- rock-salt PbTe in Fm-3m: DFT-PBEsol polycrystalline Poisson's ratio ν (Hill average) 0.247, longitudinal wave speed c$_L$ in a polycrystal 3.132 km/s, polycrystalline transverse sound velocity 1.814 km/s, θ$_D$^el 186.1 K [experiment: Poisson's ratio = 0.26, longitudinal speed of sound = 2.91 km/s (rock-salt, ultrasonic), transverse speed of sound = 1610 m/s (rock-salt, ultrasonic), Debye temperature = 135.9 K (diffraction, average of cation and anion sublattice values from atomic displacements, laboratory powder XRD)]
- trigonal Ag1 Cu1 Ru1 in P3m1: DFT-r2SCAN formation energy per atom 0.35 eV per atom
- monoclinic Bi1 Se1 Te1 Tl1 in C2/m: rev-vdW-DF2 average volume per atom 33.1 Å³ per atom
- 6H-SiC in P6$_3$mc, uniaxial [0001] strain of +1.6%: DFT-PBEsol mean ε$_{trans}$ -0.140 %